First-principles data

Formula; Symmetry; Case; Theory; Remark; Result
amorphous indium gallium zinc oxide with an atomic ratio of In:Ga:Zn = 1:3:6; -; "Ga atom (neighbours O at 1.81, 1.84, 1.86 and 1.90 Å; nearest metal Zn at 3.01 Å), pristine, quenched model 7"; HSE06 ΔSCF on r2SCAN geometries; "not checked against measurements; a learned potential made the glass"; core-electron binding energy shift ΔCEBE of Ga 2p from the Ga mean in the defect-free film 0.09 eV
amorphous In-Ga-Zn oxide (In:Ga:Zn = 2:1:1); -; "metal with a share of the trapped electrons at an O vacancy holding one H (charge -1; with two electrons trapped on metals)"; r2SCAN ΔSCF; "not checked against measurements; a learned potential made the glass; without the cell's charged background, about 0.2 eV higher per unit of positive charge; most sites may ionize in a larger cell; some sites aren't minima in HSE06; some sites include a lasting rearrangement of the glass; most sites are probably less stable than at charge +1"; "average Ga 2p chemical shift at 21 gallium sites from the mean gallium binding energy in the defect-free film -0.45 eV; min. ΔBE(Ga 2p) (21 Ga sites, vs. mean Ga BE of the defect-free film) -1.08 eV; Ga 2p core-level binding energy shift relative to the Ga average in the defect-free film (maximum over 21 sites where the atom is Ga) 0.02 eV; average Ga 2p binding energy shift of the 16 Ga atoms coordinated by 3 O, with respect to the Ga average in the defect-free film -0.52 eV; average Ga 2p binding energy shift of the 3 Ga atoms coordinated by 4 O, with respect to the Ga average in the defect-free film -0.22 eV; average In 3d chemical shift at 33 indium sites from the mean indium binding energy in the defect-free film -0.49 eV"
α-alumina; R-3c; Ge–Ga defect pair (Ge_Al–Ga_Al), charge +1, atom: Ga with 6 O at 1.87 to 2.10 Å, part of the defect; HSE06 ΔSCF on r2SCAN geometries; such values missed their lab check, which had only other elements; Ga 2p XPS chemical shift vs. Ga on the Al site (q = 0) 0.60 eV
amorphous Ga-Zn-O with Ga:Zn = 1:1; -; "Ga atom (with a share of the trapped electrons; neighbours O at 1.87, 1.88 and 2.10 Å; nearest metal Zn at 2.62 Å; 1.49 Å from the defect) at an O vacancy (charge 0; the missing O was bonded to 1 Ga and 2 Zn; nearest metals Ga at 1.5 Å, Zn at 1.6 Å, Zn at 1.8 Å, Zn at 2.9 Å and Zn at 3.8 Å)"; LAK ΔSCF on r2SCAN geometries; "not checked against measurements; a learned potential made the glass"; core-electron binding energy shift ΔCEBE of Ga 2p from the Ga mean in the defect-free film -0.31 eV
amorphous indium gallium zinc oxide with an atomic ratio of In:Ga:Zn = 2:3:1; -; "Ga atom (with a share of the trapped electrons; neighbours O at 1.86, 1.87 and 1.93 Å; nearest metal Ga at 2.47 Å; 1.64 Å from the defect) at an O vacancy holding one H (charge -1; as H on metal; the missing O was bonded to 1 In, 2 Ga and 1 Zn; nearest metals Ga at 1.6 Å, Ga at 1.8 Å, Zn at 2.5 Å, In at 2.8 Å and Ga at 3.3 Å)"; LAK ΔSCF on r2SCAN geometries; "not checked against measurements; a learned potential made the glass; metals trap two of the electrons, and in HSE06 such forms are almost never as stable as charge +1; without the cell's charged background, about 0.2 eV higher per unit of positive charge"; core-electron binding energy shift ΔCEBE of Ga 2p from the Ga mean in the defect-free film -0.25 eV
amorphous In-Ga-O with In:Ga = 1:1; -; "Ga atom (neighbours O at 1.84, 1.88 and 1.92 Å; H at 1.55 Å; nearest metal In at 3.02 Å; 1.55 Å from the defect) at interstitial H (charge -1; as H on metal; nearest metals Ga at 1.5 Å, In at 2.3 Å, Ga at 3.2 Å, In at 3.3 Å and Ga at 3.3 Å)"; HSE06 ΔSCF on r2SCAN geometries; "not checked against measurements; a learned potential made the glass; usually not the lowest form at this charge; without the cell's charged background, about 0.2 eV higher per unit of positive charge"; core-electron binding energy shift ΔCEBE of Ga 2p from the Ga mean in the defect-free film -0.09 eV
amorphous Ga-Zn-O with Ga:Zn = 5:1; -; "Ga atom (neighbours O at 1.82, 1.84, 1.86 and 1.87 Å; nearest metal Zn at 2.76 Å; 3.96 Å from the defect) at an O vacancy (charge +2; the missing O was bonded to 2 Ga and 1 Zn; nearest metals Zn at 2.2 Å, Ga at 2.4 Å, Ga at 2.9 Å, Zn at 3.3 Å and Ga at 3.3 Å)"; LAK ΔSCF on r2SCAN geometries; "not checked against measurements; a learned potential made the glass; includes a lasting rearrangement of the glass; without the cell's charged background, about 0.2 eV higher per unit of positive charge"; core-electron binding energy shift ΔCEBE of Ga 2p from the Ga mean in the defect-free film 0.28 eV
gallium phosphide; -; vacancy–Mg defect pair (V_P–Mg_Ga), charge 0, atom: Ga with 3 P at 2.38 to 2.41 Å, 2.1 Å from the defect; HSE06 ΔSCF on r2SCAN geometries; "such values missed their lab check, which had only other elements; one k-point can split like atoms by about 0.3 eV"; binding-energy shift of the Ga 2p photoemission peak from its position in the defect-free material -0.03 eV
amorphous Ga-Zn-O with Ga:Zn = 1:2; -; "Ga atom (neighbours O at 1.84, 1.87, 1.88 and 1.88 Å; nearest metal Zn at 2.87 Å; 2.49 Å from the defect) at interstitial H (charge +1; as a hydroxyl; nearest metals Zn at 2.3 Å, Zn at 2.4 Å, Ga at 2.5 Å, Zn at 2.8 Å and Zn at 3.0 Å)"; r2SCAN ΔSCF; "not checked against measurements; a learned potential made the glass; without the cell's charged background, about 0.2 eV higher per unit of positive charge"; core-electron binding energy shift ΔCEBE of Ga 2p from the Ga mean in the defect-free film 0.37 eV
amorphous In-Ga-O with In:Ga = 2:1; -; "Ga atom (neighbours O at 1.87, 1.91, 1.93, 2.09 and 2.10 Å; nearest metal Ga at 2.95 Å), pristine, quenched model 4"; LAK ΔSCF on r2SCAN geometries; "not checked against measurements; a learned potential made the glass"; core-electron binding energy shift ΔCEBE of Ga 2p from the Ga mean in the defect-free film 0.48 eV
amorphous Ga-Zn-O with Ga:Zn = 2:1; -; "Ga atom (with a share of the trapped electrons; neighbours O at 1.91, 1.92 and 1.94 Å; nearest metal Ga at 2.51 Å; 1.6 Å from the defect) at an O vacancy (charge 0; the missing O was bonded to 2 Ga and 1 Zn; nearest metals Ga at 1.5 Å, Ga at 1.6 Å, Zn at 3.3 Å, Ga at 3.3 Å and Ga at 3.5 Å)"; r2SCAN ΔSCF; "not checked against measurements; a learned potential made the glass"; core-electron binding energy shift ΔCEBE of Ga 2p from the Ga mean in the defect-free film -0.34 eV
non-crystalline Ga2O3; -; "Ga atom (neighbours O at 1.85, 1.85 and 1.95 Å; H at 1.59 Å; nearest metal Ga at 3.09 Å; 1.59 Å from the defect) at an O vacancy holding two H (charge 0; as two H on metals; the missing O was bonded to 3 Ga; nearest metals Ga at 1.9 Å, Ga at 2.2 Å, Ga at 2.6 Å, Ga at 2.7 Å and Ga at 2.9 Å)"; LAK ΔSCF on r2SCAN geometries; "not checked against measurements; a learned potential made the glass"; core-electron binding energy shift ΔCEBE of Ga 2p from the Ga mean in the defect-free film -0.27 eV